Simulation summary

Formula, Symmetry, System, Functional, Result
TiCoNiSn, "F-43m, #216", 119Sn Mössbauer spectrum, r2SCAN, Sn IS vs. CaSnO3 or SnO2 1.18 mm/s; tin quadrupole splitting Δ 0.12 mm/s; electric field gradient Vzz at Sn -1.45 ×10²¹ V/m²; EFG asymmetry parameter η at the Sn site 0.00
HfSnS3, "Pnma, #62", 119Sn Mössbauer spectrum, r2SCAN+rVV10, Sn IS vs. CaSnO3 or SnO2 3.41 mm/s; tin quadrupole splitting Δ 1.11 mm/s; electric field gradient Vzz at Sn -12.5 ×10²¹ V/m²; EFG asymmetry parameter η at the Sn site 0.65
La10Sn3Bi3, P-62m, 119Sn Mössbauer spectrum, r2SCAN, Sn IS vs. CaSnO3 or SnO2 1.87 mm/s; tin quadrupole splitting Δ -0.64 mm/s; electric field gradient Vzz at Sn 7.21 ×10²¹ V/m²; EFG asymmetry parameter η at the Sn site 0.69
SnGe, "F-43m, #216", 119Sn Mössbauer spectrum, r2SCAN, Sn IS vs. CaSnO3 or SnO2 1.89 mm/s; tin quadrupole splitting Δ 0.00 mm/s
Ba3ScSn2O9, "P-3m1, #164", 119Sn Mössbauer spectrum, r2SCAN, Sn IS vs. CaSnO3 or SnO2 0.07 mm/s; tin quadrupole splitting Δ -0.05 mm/s; electric field gradient Vzz at Sn 0.56 ×10²¹ V/m²; EFG asymmetry parameter η at the Sn site 0.00
Rb6SnF12, R-3, 119Sn Mössbauer spectrum, r2SCAN, Sn IS vs. CaSnO3 or SnO2 -0.26 mm/s; tin quadrupole splitting Δ -0.22 mm/s; electric field gradient Vzz at Sn 2.70 ×10²¹ V/m²; EFG asymmetry parameter η at the Sn site 0.00
SrAg2SnS4, "I222, #23", 119Sn Mössbauer spectrum, r2SCAN, Sn IS vs. CaSnO3 or SnO2 1.36 mm/s; tin quadrupole splitting Δ -0.05 mm/s; electric field gradient Vzz at Sn 0.56 ×10²¹ V/m²; EFG asymmetry parameter η at the Sn site 0.10
Zr2SnSb3, "P-4m2, #115", 119Sn Mössbauer spectrum, r2SCAN, Sn IS vs. CaSnO3 or SnO2 2.00 mm/s; tin quadrupole splitting Δ 2.18 mm/s; electric field gradient Vzz at Sn -26.3 ×10²¹ V/m²; EFG asymmetry parameter η at the Sn site 0.00
La2Ir2Sn, "Immm, #71", 119Sn Mössbauer spectrum, r2SCAN, Sn IS vs. CaSnO3 or SnO2 1.64 mm/s; tin quadrupole splitting Δ -0.48 mm/s; electric field gradient Vzz at Sn 5.73 ×10²¹ V/m²; EFG asymmetry parameter η at the Sn site 0.11
AgMgSnSe4, Imma, 119Sn Mössbauer spectrum, r2SCAN+rVV10, Sn IS vs. CaSnO3 or SnO2 1.51 mm/s; tin quadrupole splitting Δ 0.75 mm/s; electric field gradient Vzz at Sn -8.75 ×10²¹ V/m²; EFG asymmetry parameter η at the Sn site 0.49
Pt6GaSn, I-42m, 119Sn Mössbauer spectrum, r2SCAN, Sn IS vs. CaSnO3 or SnO2 1.38 mm/s; tin quadrupole splitting Δ 0.07 mm/s; electric field gradient Vzz at Sn -0.88 ×10²¹ V/m²; EFG asymmetry parameter η at the Sn site 0.00
Cs2Sn2Se5, C2/c, 119Sn Mössbauer spectrum, r2SCAN+rVV10, Sn IS vs. CaSnO3 or SnO2 1.52 mm/s; tin quadrupole splitting Δ 0.50 mm/s; electric field gradient Vzz at Sn -5.81 ×10²¹ V/m²; EFG asymmetry parameter η at the Sn site 0.53
La3ScSn2, "Immm, #71", 119Sn Mössbauer spectrum, r2SCAN, Sn IS vs. CaSnO3 or SnO2 1.83 mm/s; tin quadrupole splitting Δ -0.51 mm/s; electric field gradient Vzz at Sn 6.15 ×10²¹ V/m²; EFG asymmetry parameter η at the Sn site 0.07
Mg6GaSn, "P4/mmm, #123", 119Sn Mössbauer spectrum, r2SCAN, Sn IS vs. CaSnO3 or SnO2 2.05 mm/s; tin quadrupole splitting Δ -0.26 mm/s; electric field gradient Vzz at Sn 3.13 ×10²¹ V/m²; EFG asymmetry parameter η at the Sn site 0.00
La2AuSn, "P2_1/m, #11", 119Sn Mössbauer spectrum, r2SCAN, Sn IS vs. CaSnO3 or SnO2 1.92 mm/s; tin quadrupole splitting Δ 0.56 mm/s; electric field gradient Vzz at Sn 5.82 ×10²¹ V/m²; EFG asymmetry parameter η at the Sn site 0.99
Rb2BaSnSb2, Pmc21, 119Sn Mössbauer spectrum, r2SCAN+rVV10, Sn IS vs. CaSnO3 or SnO2 2.47 mm/s; tin quadrupole splitting Δ 1.21 mm/s; electric field gradient Vzz at Sn -14.4 ×10²¹ V/m²; EFG asymmetry parameter η at the Sn site 0.26
BaCaAu4Sn2, "R-3m, #166", 119Sn Mössbauer spectrum, r2SCAN, Sn IS vs. CaSnO3 or SnO2 2.25 mm/s; tin quadrupole splitting Δ 0.17 mm/s; electric field gradient Vzz at Sn -2.00 ×10²¹ V/m²; EFG asymmetry parameter η at the Sn site 0.00
HfFeSn, "Cmcm, #63", 119Sn Mössbauer spectrum, r2SCAN, Sn IS vs. CaSnO3 or SnO2 1.49 mm/s; tin quadrupole splitting Δ -0.95 mm/s; electric field gradient Vzz at Sn 10.2 ×10²¹ V/m²; EFG asymmetry parameter η at the Sn site 0.92
La6SnAs2Se3, "C2/m, #12", 119Sn Mössbauer spectrum, r2SCAN+rVV10, Sn IS vs. CaSnO3 or SnO2 2.02 mm/s; tin quadrupole splitting Δ 0.08 mm/s; electric field gradient Vzz at Sn -0.97 ×10²¹ V/m²; EFG asymmetry parameter η at the Sn site 0.39
PdIn3Sn, "C2/m, #12", 119Sn Mössbauer spectrum, r2SCAN, Sn IS vs. CaSnO3 or SnO2 2.49 mm/s; tin quadrupole splitting Δ 0.41 mm/s; electric field gradient Vzz at Sn -4.51 ×10²¹ V/m²; EFG asymmetry parameter η at the Sn site 0.77
Cs2CaSnCl6, "Fm-3m, #225", 119Sn Mössbauer spectrum, r2SCAN+rVV10, Sn IS vs. CaSnO3 or SnO2 4.43 mm/s; tin quadrupole splitting Δ 0.00 mm/s
Y5Zn2Sn, "I4/mcm, #140", 119Sn Mössbauer spectrum, r2SCAN, Sn IS vs. CaSnO3 or SnO2 1.70 mm/s; tin quadrupole splitting Δ 0.39 mm/s; electric field gradient Vzz at Sn -4.73 ×10²¹ V/m²; EFG asymmetry parameter η at the Sn site 0.00
PdSnSb, "F-43m, #216", 119Sn Mössbauer spectrum, r2SCAN, Sn IS vs. CaSnO3 or SnO2 2.53 mm/s; tin quadrupole splitting Δ 0.00 mm/s
Sn(AsO4)F, "Pnma, #62", 119Sn Mössbauer spectrum, r2SCAN, Sn IS vs. CaSnO3 or SnO2 -0.16 mm/s; tin quadrupole splitting Δ -1.57 mm/s; electric field gradient Vzz at Sn 18.9 ×10²¹ V/m²; EFG asymmetry parameter η at the Sn site 0.21